DFT-r2SCAN run on orthorhombic LaNi₄Rh (Cmmm, no. 65) finished: mean atomic volume = 15 Å3/atom
DFT-r2SCAN run on rhombohedral Ba₃InIr₂O₁₂ScSr₃ (R32, no. 155) (remark: with spin-orbit coupling) finished: E_hull (compound itself excluded from the hull) = 44 meV atom⁻¹
r2SCAN+rVV10 run on NiTiTe3 (P63mc) finished: G = 18 GPa, E = 48 GPa
DFT-r2SCAN run on Cr2Ti6N8Te (Cmmm) finished: mean atomic volume = 12 Å3/atom
r2SCAN+rVV10 run on rhombohedral S₂Sb₂Se (R3̄m, no. 166) finished: G = 22 GPa, E = 54 GPa
DFT-r2SCAN run on tetragonal HfInIrRu (P4₂/mmc, no. 131) finished: G = 105 GPa, E = 271 GPa
r2SCAN+U run on orthorhombic O₅SbV (P2₁2₁2₁, no. 19) finished: calculated E_g (direct) = 2.94 eV
an estimate of Ce³⁺'s light (r2SCAN+U ΔSCF and a learned potential's force constants) run on La2B8O15 (P2/c) finished: estimated Stokes shift for trivalent cerium = 0.66 eV, estimated FWHM of each of the two Ce³⁺ emission bands at 300 K = 325 meV
r2SCAN+U run on PtW7O24 (P-1) finished: net magnetic moment μ = 0.0 μB/atom
r2SCAN with spin-orbit coupling, ΔSCF scaled to measurement run on triclinic In₅La₅O₂₄Sr₄Ta₂ (P1̄, no. 2), ion: Bi3+, site: La1 finished: A-band excitation energy of Bi(III) = 3.27 eV, Bi³⁺ emission band position = 2.93 eV
DFT-r2SCAN run on tetragonal SnZr₃ (I4/mmm, no. 139) finished: density = 7.21 g/cc, cohesive energy E_c = 5.45 eV per atom, N(E_F) = 0.84 per eV per atom
DFT-r2SCAN run on triclinic CuK₁₅N₁₆O₁₆Si₁₆ (P1, no. 1) finished: E_form = -1.8 eV per atom